Computed values

PET-MAD-S 1.6 (machine-learned potential) gives Ti$_3$Nb$_2$ (I4/mmm) (remark: without LO-TO splitting) a highest phonon wavenumber at q = 0 (without LO–TO splitting) of 218 cm^-1.
GGA-PBEsol predicts that an oxygen atom occupying a nitrogen lattice site (site 3 of 4) in Hf$_3$Ti$_3$C$_2$N$_4$ (P4mm) (1 in every 16 substituted) has a DOS near E$_F$ (about ±0.4 eV) of 0.281 states/eV per atom.
r²SCAN gives the LaCu$_2$GaGe(1 0 0) surface (P4/nmm) (t$_{film}$ = 8.4 Å) a DOS near E$_F$ (about ±0.2 eV) of 0.714 states/eV per atom.
GGA-PBEsol gives an aluminum atom occupying a silicon lattice site (9-fold site) in ZrTaIr$_2$Si$_2$ (P2$_1$/m) (1 in every 8 substituted) a substitution energy of 1.03 eV.
r²SCAN predicts that the (010) surface of Sc5Bi (Cmmm) (20.9 Å film) has a nearest-neighbor distance averaged over all atoms of 3.170 Å, a slab thickness between the outermost nuclei of 19.15 Å and a closest atom–atom distance of 3.136 Å.
HSE gives neutral antisite arsenic on the molybdenum sublattice (site 3 of 3) in WMo$_3$P$_6$As$_2$ (Cm) (36-atom cell, chemical potentials of the pure elements) (remark: doubtful: it includes the strain energy of another functional's geometry) an energy of formation of 4.09 eV.
HSE predicts that Hg substituting for In in Ti2MnIn (P4/mmm) (1 in 8) has a DOS near E$_F$ (about ±0.4 eV) of 0.394 states/eV per atom.
PBEsol+DMFT predicts that CuHgCo$_2$S$_4$ (P2/m) has a largest long-lived d-shell local moment in the paramagnetic state of 0.257 μB, a max. d-shell μ$_{inst}$ of 1.336 μB and a quasiparticle mass enhancement 1/Z of 1.338.
optPBE-vdW predicts that ZrTi$_2$Co$_6$P$_6$ (Fmmm) (remark: doubtful: it includes the strain energy of another functional's geometry) has a formation enthalpy of -0.75 eV per atom.
rVV10 gives a neutral hydrogen interstitial in HfSeTe (C2/m) (supercell size: 36 atoms) a DOS near E$_F$ (about ±0.4 eV) of 0.238 states/eV per atom.
LDA predicts that the (001) surface of Pd3Ag8 (C2/m) (9.8 Å film) has an electron work function of 4.84 eV.
GGA-PBEsol gives neutral antisite copper on the iron sublattice in CuMnFe$_4$O$_8$ (F$\bar{4}$3m) (28-atom cell, chemical potentials of the pure elements) (remark: doubtful) an energy of formation of 1.56 eV.
GGA-PBEsol predicts that the Ba$_2$Sn$_3$O$_8$(1 1 0) surface (C2/m) (t$_{film}$ = 17.1 Å) has a valence band maximum below the vacuum level of 4.97 eV.
optB88-vdW predicts that Ta$_5$TiIn$_2$ (I4/mmm) (remark: doubtful: it includes the strain energy of another functional's geometry) has a ΔE$_{mix}$ vs. P4/mmm Ti$_3$In and P4/mmm Ta$_3$In of 51.83 meV atom⁻¹.
r²SCAN predicts that Se substituting for Mo in MoP2 (Cmc21) (1 in 12) has a substitution energy of 4.66 eV.
GGA-PBEsol predicts that a silicon atom occupying a phosphorus lattice site (site 1 of 5) in Ga$_5$AlP$_5$As (P3m1) (1 in every 15 substituted) has a substitution energy of 1.61 eV.